Crystal, Symmetry, System, Method, Density of electronic states g(E) within roughly 0.4 eV on either side of the Fermi level [states/eV per atom]
Mg2IrSi2, P4/mbm, "neutral Ir interstitial, 40-atom cell", LDA, 0.222